Computed values

r2SCAN predicts that the (011) surface of CaCdO2 (Pnma) (remark: perhaps lowered by a distortion) has a surface energy γ of 1.07 J/m^2. r2SCAN gives Sr4SnO6 (strontium tin oxide) (#167) a shear elastic modulus of 53 GPa and an elastic modulus (E) of 134 GPa. r²SCAN+U predicts that brannerite-type ZnV2O6 (#12) (element: O, face: (1 1 1)) has an O vacancy formation energy E_vac at the surface of 2.53 eV. r2SCAN predicts that YCu2Si2 (yttrium copper silicide) (#139) has a mass per unit volume of 5.80 g/cm^3, an energy above the convex hull of competing phases of -100 meV/atom, an atomisation energy per atom of 4.88 eV/atom and a DOS at the Fermi level of 0.23 per eV per atom. r²SCAN+rVV10 predicts that the (114) surface of Sr3Cu4Ge4 (Immm) has an E_vac − E_F of 3.53 eV. r²SCAN+rVV10 gives Ra3Lu4O9 (radium lutetium oxide) (#148) an E_f of -3.50 eV/atom. DD-RSH-CAM with spin-orbit coupling predicts that ordered Mg0.25Cd0.75S (#31) has a theoretical band-gap energy of 3.48 eV. r2SCAN gives the (112) surface of Fe3Co3Ge2 (iron cobalt germanide) (#47) an E_vac − E_F of 4.65 eV. r2SCAN predicts that Hf15SnO32 (hafnium tin oxide) (#229) has a mass per unit volume of 10.72 g/cm^3 and an energy above the convex hull of competing phases of 96 meV/atom. rev-vdW-DF2 gives TbSeI (#59) (remark: 4f moments left out) a net magnetization of 0.00 μB/atom. r2SCAN predicts that La4MgTi3O12 (lanthanum magnesium titanium oxide) (#2) has a shear elastic modulus of 75 GPa and an elastic modulus (E) of 195 GPa. r²SCAN+rVV10 predicts that Y3ZnC3 (yttrium zinc carbide) (#51) has an average volume per atom of 17.7 Å3/atom. r²SCAN+rVV10 gives ordered Sc0.5Al0.5N (#33) an E_f of -1.78 eV/atom. r2SCAN predicts that Ti5Te4 (titanium telluride) (#87) has a maximum local magnetic moment of 1.19 μ_B, a saturation magnetisation μ_0M_s of 0.00 T, a magnitude of the spin polarization at the Fermi level of 0.00 % and a FM stabilisation energy against the most favourable competing order of -52 meV per magnetic atom. RPBE predicts that the (1110) surface of CdBe4Te5 (cadmium beryllium telluride) (#119) has a RPBE ΔE_ads(*H) of 1.27 eV. r2SCAN predicts that a He interstitial (He_i) in Ca2ScO3 (calcium scandium oxide) (#71) has a binding energy for single-He insertion of -2.07 eV, an effective volume of one added helium atom of 6.0 Å^3 and a change in total magnetic moment of the cell on adding one He atom of 0.00 μ_B.